DFT results

Calculations on amorphous C56B35H9 at 2.450 g/cm³ with r²SCAN+rVV10 (remark: a learned potential made the glass; this method failed its lab check; its conductivities tend to be low) yield a thermal conductivity (Allen-Feldman, 100 K) of 0.438 W/(m·K), a thermal conductivity (Allen-Feldman, 150 K) of 0.805 W/(m·K), a thermal conductivity (Allen-Feldman, 200 K) of 1.16 W/(m·K), a thermal conductivity (Allen-Feldman, 250 K) of 1.48 W/(m·K), a thermal conductivity (Allen-Feldman, 400 K) of 2.11 W/(m·K) and a thermal conductivity (Allen-Feldman, 500 K) of 2.35 W/(m·K).
Calculations on non-crystalline titanium tantalum zirconium oxide (Ta/(Ti+Ta+Zr) = 0.16, Zr/(Ti+Ta+Zr) = 0.13) with r²SCAN+rVV10 (remark: a learned potential made the glass; this method failed its lab check; its conductivities tend to be low) yield a thermal conductivity (Allen-Feldman, 100 K) of 0.452 W/(m·K), a thermal conductivity (Allen-Feldman, 150 K) of 0.661 W/(m·K), a thermal conductivity (Allen-Feldman, 200 K) of 0.815 W/(m·K), a thermal conductivity (Allen-Feldman, 250 K) of 0.928 W/(m·K), a thermal conductivity (Allen-Feldman, 400 K) of 1.11 W/(m·K) and a thermal conductivity (Allen-Feldman, 500 K) of 1.17 W/(m·K).
Calculations on a-Al₂O₃–ZrO₂ (90.5 mol% Al₂O₃, 9.5 mol% ZrO₂) with r²SCAN+rVV10 (remark: a learned potential made the glass; this method failed its lab check; its conductivities tend to be low) yield a thermal conductivity (Allen-Feldman, 100 K) of 0.558 W/(m·K), a thermal conductivity (Allen-Feldman, 150 K) of 0.898 W/(m·K), a thermal conductivity (Allen-Feldman, 200 K) of 1.16 W/(m·K), a thermal conductivity (Allen-Feldman, 250 K) of 1.36 W/(m·K), a thermal conductivity (Allen-Feldman, 400 K) of 1.70 W/(m·K) and a thermal conductivity (Allen-Feldman, 500 K) of 1.81 W/(m·K).
Calculations on non-crystalline AlSiON (33 at.% Al, 10.4 at.% Si, 29.5 at.% O and 27.2 at.% N) with r²SCAN+rVV10 (remark: a learned potential made the glass; this method failed its lab check; its conductivities tend to be low) yield a thermal conductivity (Allen-Feldman, 600 K) of 1.79 W/(m·K).
With r²SCAN+rVV10, we obtain for non-crystalline Si0.118C0.882:H (15 at.% H, mass density 2.399 g cm⁻³) (remark: a learned potential made the glass; this method failed its lab check; its conductivities tend to be low) a thermal conductivity (Allen-Feldman, 600 K) of 1.74 W/(m·K).
Calculations on amorphous Ti71Pb20Nb9 oxide with r²SCAN+rVV10 (remark: a learned potential made the glass; this method failed its lab check; its conductivities tend to be low) yield a thermal conductivity (Allen-Feldman, 600 K) of 1.06 W/(m·K).
With r²SCAN+rVV10, we obtain for non-crystalline C:H (47 at.% H, mass density 1.506 g cm⁻³) (remark: a learned potential made the glass; this method failed its lab check; its conductivities tend to be low) a thermal conductivity (Allen-Feldman, 600 K) of 0.858 W/(m·K).
Calculations on non-crystalline HfZrLuSiON (18.9 at.% Hf, 10.8 at.% Zr, 4.5 at.% Lu, 3 at.% Si, 44.6 at.% O and 18.2 at.% N) with r²SCAN+rVV10 (remark: a learned potential made the glass; this method failed its lab check; its conductivities tend to be low) yield a thermal conductivity (Allen-Feldman, 600 K) of 0.919 W/(m·K).
Calculations on non-crystalline lanthanum hafnium aluminum oxide (Hf/(La+Hf+Al) = 0.31, Al/(La+Hf+Al) = 0.23) with r²SCAN+rVV10 (remark: a learned potential made the glass; this method failed its lab check; its conductivities tend to be low) yield a thermal conductivity (Allen-Feldman, 100 K) of 0.394 W/(m·K), a thermal conductivity (Allen-Feldman, 150 K) of 0.530 W/(m·K), a thermal conductivity (Allen-Feldman, 200 K) of 0.628 W/(m·K), a thermal conductivity (Allen-Feldman, 250 K) of 0.695 W/(m·K), a thermal conductivity (Allen-Feldman, 400 K) of 0.800 W/(m·K) and a thermal conductivity (Allen-Feldman, 500 K) of 0.832 W/(m·K).
Calculations on non-crystalline Ti-Ge-Zr-O (cation ratio Ti:Ge:Zr = 62:27:11) with r²SCAN+rVV10 (remark: a learned potential made the glass; this method failed its lab check; its conductivities tend to be low) yield a thermal conductivity (Allen-Feldman, 600 K) of 1.25 W/(m·K).
Calculations on non-crystalline hafnium titanium tantalum zirconium oxide (Ti/(Hf+Ti+Ta+Zr) = 0.19, Ta/(Hf+Ti+Ta+Zr) = 0.18, Zr/(Hf+Ti+Ta+Zr) = 0.1) with r²SCAN+rVV10 (remark: a learned potential made the glass; this method failed its lab check; its conductivities tend to be low) yield a thermal conductivity (Allen-Feldman, 600 K) of 0.990 W/(m·K).
Calculations on non-crystalline tin zinc gallium oxide (Zn/(Sn+Zn+Ga) = 0.25, Ga/(Sn+Zn+Ga) = 0.06) with r²SCAN+rVV10 (remark: a learned potential made the glass; this method failed its lab check; its conductivities tend to be low) yield a thermal conductivity (Allen-Feldman, 100 K) of 0.445 W/(m·K), a thermal conductivity (Allen-Feldman, 150 K) of 0.596 W/(m·K), a thermal conductivity (Allen-Feldman, 200 K) of 0.701 W/(m·K), a thermal conductivity (Allen-Feldman, 250 K) of 0.775 W/(m·K), a thermal conductivity (Allen-Feldman, 400 K) of 0.891 W/(m·K) and a thermal conductivity (Allen-Feldman, 500 K) of 0.926 W/(m·K).
Calculations on non-crystalline hafnium aluminum niobium oxide (Hf0.76Al0.19Nb0.05O1.93) with r²SCAN+rVV10 (remark: a learned potential made the glass; this method failed its lab check; its conductivities tend to be low) yield a thermal conductivity (Allen-Feldman, 100 K) of 0.396 W/(m·K), a thermal conductivity (Allen-Feldman, 150 K) of 0.554 W/(m·K), a thermal conductivity (Allen-Feldman, 200 K) of 0.679 W/(m·K), a thermal conductivity (Allen-Feldman, 250 K) of 0.772 W/(m·K), a thermal conductivity (Allen-Feldman, 400 K) of 0.927 W/(m·K) and a thermal conductivity (Allen-Feldman, 500 K) of 0.977 W/(m·K).
With r²SCAN+rVV10, we obtain for non-crystalline S-Ge-Te-P (32 at.% Ge, 18 at.% Te and 12 at.% P, balance S) (remark: a learned potential made the glass; this method failed its lab check; its conductivities tend to be low) a thermal conductivity (Allen-Feldman, 600 K) of 0.181 W/(m·K).
With r²SCAN+rVV10, we obtain for non-crystalline aluminum magnesium hafnium silicon oxide (Mg/(Al+Mg+Hf+Si) = 0.27, Hf/(Al+Mg+Hf+Si) = 0.18, Si/(Al+Mg+Hf+Si) = 0.14) (remark: a learned potential made the glass; this method failed its lab check; its conductivities tend to be low) a thermal conductivity (Allen-Feldman, 600 K) of 1.22 W/(m·K).
With r²SCAN+rVV10, we obtain for non-crystalline S-Si-Ag (24 at.% Si and 20 at.% Ag, balance S) (remark: a learned potential made the glass; this method failed its lab check; its conductivities tend to be low) a thermal conductivity (Allen-Feldman, 100 K) of 0.195 W/(m·K), a thermal conductivity (Allen-Feldman, 150 K) of 0.229 W/(m·K), a thermal conductivity (Allen-Feldman, 200 K) of 0.248 W/(m·K), a thermal conductivity (Allen-Feldman, 250 K) of 0.260 W/(m·K), a thermal conductivity (Allen-Feldman, 400 K) of 0.277 W/(m·K) and a thermal conductivity (Allen-Feldman, 500 K) of 0.282 W/(m·K).